First-principles data

barium vanadium nitride (Ba4VN4) [#2], temperature: 600, bands: hse06
functional: Boltzmann transport at a constant relaxation time (r²SCAN's bands fitted to HSE06's, with spin-orbit coupling)
Seebeck coefficient S at 600 K and zero doping: -45 uV/K

Ti5FeSb2 [I4/mcm]
functional: r²SCAN
bulk modulus: 123 GPa

In2Sb4Se9 [#165]
functional: HSE06+D3
heat of formation: -0.28 eV per atom

Ca2CuSb2O8 [#12]
functional: Boltzmann equation in r²SCAN+U
relative contribution of phonon coherences to the lattice thermal conductivity at 300 K (BTE, r2SCAN+U): 4.00 %
mean relative phonon linewidth at 300 K (BTE, r2SCAN+U): 1.80 %

V5Ge2B [I4/mcm], (112) surface
functional: r²SCAN
surface energy: 2.24 J/m2

(110) ordered HoGe0.25Si0.75 surface [#25]
functional: r²SCAN
surface energy: 1.21 J/m2

platinum gallium germanide (PtGaGe) [#216]
functional: r²SCAN
magnetization M: 0.00 μB/atom

intermetallic TcCo2Ga4 [#123]
functional: r²SCAN
remark: the magnetic order is undecided
magnetization M: 0.00 μB/atom

TiMo [Cmmm]
functional: GGA-PBEsol
magnetization M: 0.00 μB/atom

Mg6ZrO8 [Fm-3m], temperature: 600, mass of: Zr, mass: 47.9
functional: Boltzmann equation in the hybrid HSE06, with Zr's mass set to 47.9
off-diagonal share of the phonon thermal conductivity at 600 K in an HSE06 BTE calculation with the mass of one atomic species changed: 23.14 %
4ph share of the total scattering rate of heat-carrying phonons at 600 K (HSE06 phonon BTE, mass substitution on one element): 13.8 %
phonon mean free path at 50% cumulative lattice thermal conductivity at 600 K (BTE, HSE06, one element's mass changed): 11.5 nm
lattice thermal conductivity along the a axis at 600 K from the Boltzmann transport equation using HSE06, with the mass of one element altered: 4.30 W/(m K)
κ_L along b at 600 K (BTE, HSE06, one element's mass modified): 4.30 W/(m K)
κ_ph parallel to c at 600 K from the Peierls–Boltzmann equation at the HSE06 level, with one element assigned a different mass: 4.30 W/(m K)

Ti3GeO8 [#21]
functional: TASK
computed difference between the minimum direct gap and the fundamental gap with the TASK functional: 0.00 eV

NiSO4 [#63], species: H2O
functional: r²SCAN+U
energy release (−ΔE) on reactive uptake of H2O: 1.01 eV per molecule
relative mass taken up as H2O in the first step: 11.6 %